alpha-PbO2-type tin(IV) oxide (Pbcn), (010) plane strained biaxially by +2%
functional: PET-MAD-S 1.6 (machine-learned potential)
energy difference ΔE with respect to the unstrained lattice: 9.239 meV/atom
mean in-plane stress (negative in compression): 6.276 GPa

trigonal NiZnInSb (P3m1), under biaxial strain of +1.5% in the (0001) plane, other dimensions fixed
functional: SevenNet-l3i5 (machine-learned potential)
energy difference ΔE with respect to the unstrained lattice: 3.986 meV/atom
mean in-plane stress (negative in compression): 2.067 GPa

Pt2NiAg2Cu7 (Pmmm), -3.6% biaxial strain in the (001) plane, other dimensions held
functional: SevenNet-0 (machine-learned potential)
energy difference ΔE with respect to the unstrained lattice: 39.78 meV/atom
mean in-plane stress (negative in compression): -15.01 GPa

In4AlAs5 (I-4m2), -2.4% uniaxial strain along [100], other dimensions held
functional: PBE+D3
energy difference ΔE with respect to the unstrained lattice: 5.046 meV/atom
tension-positive uniaxial stress: -2.474 GPa

CsTlF3 (Fm-3m), +0.8% biaxial strain in the (110) plane
functional: PET-OMAD-S (machine-learned potential)
energy difference ΔE with respect to the unstrained lattice: 0.346 meV/atom
mean in-plane stress (negative in compression): 0.321 GPa

monoclinic GeSi<sub>2</sub>O<sub>6</sub> (C2), (010) plane strained biaxially by +1.2%
functional: rigid-ion Morse (force field)
energy difference ΔE with respect to the unstrained lattice: 1.026 meV/atom
mean in-plane stress (negative in compression): 0.991 GPa

trigonal TaWC<sub>2</sub> (P3m1), under uniaxial strain of -1.2% in the [1-100] direction
functional: PBE
remark: doubtful
energy difference ΔE with respect to the unstrained lattice: 0.824 meV/atom

TaNi2 (I4/mmm), +0.75% biaxial strain in the (100) plane
functional: EAM (force field)
energy difference ΔE with respect to the unstrained lattice: -0.245 meV/atom
mean in-plane stress (negative in compression): -0.375 GPa

2H-SiC (P63mc), -0.75% uniaxial strain along [11-20]
functional: Tersoff (force field)
energy difference ΔE with respect to the unstrained lattice: 0.827 meV/atom
tension-positive uniaxial stress: -3.412 GPa

trigonal LiAg<sub>2</sub>H<sub>6</sub> (P321), (10-10) plane strained biaxially by -3%
functional: SevenNet-0 (machine-learned potential)
energy difference ΔE with respect to the unstrained lattice: 3.450 meV/atom
mean in-plane stress (negative in compression): -1.695 GPa

rhombohedral CoNi<sub>4</sub>Si<sub>10</sub> (R-3m), under uniaxial strain of +0.75% in the [0001] direction
functional: GFN1-xTB (tight binding)
energy difference ΔE with respect to the unstrained lattice: 0.252 meV/atom
tension-positive uniaxial stress: 0.519 GPa

zinc-blende GaAs (F-43m), +2% uniaxial strain along [111], other dimensions held
functional: PBE
energy difference ΔE with respect to the unstrained lattice: 3.628 meV/atom
tension-positive uniaxial stress: 2.386 GPa

Ge2SbAlTe5 (P3m1), +2% biaxial strain in the (0001) plane, other dimensions held
functional: rev-vdW-DF2
energy difference ΔE with respect to the unstrained lattice: 6.855 meV/atom
mean in-plane stress (negative in compression): 1.900 GPa

orthorhombic WMo<sub>2</sub>Si<sub>6</sub> (C222), +2% [100] uniaxial strain, lateral dimensions fixed
functional: PBEsol
energy difference ΔE with respect to the unstrained lattice: 6.881 meV/atom
tension-positive uniaxial stress: 8.091 GPa

Ta2TiVC4 (P2/m), +1% biaxial strain in the (001) plane
functional: MACE-MPA-0 (machine-learned potential)
energy difference ΔE with respect to the unstrained lattice: 3.872 meV/atom
mean in-plane stress (negative in compression): 5.895 GPa

monoclinic Al<sub>4</sub>N<sub>3</sub>P (Pm), under biaxial strain of +1.5% in the (001) plane, other dimensions fixed
functional: PBE
energy difference ΔE with respect to the unstrained lattice: 5.862 meV/atom
mean in-plane stress (negative in compression): 4.872 GPa